DFT results

## RbAgO2 in C2/c, (100) surface, 9.8 Å film
r²SCAN+D3(BJ) results
electron affinity: 4.72 eV

## UCuGe in P-6m2, hexagonal, (11-20) slab, d_slab = 6.1 Å
DFT (LDA) results
net magnetic moment: 0.87 μB per atom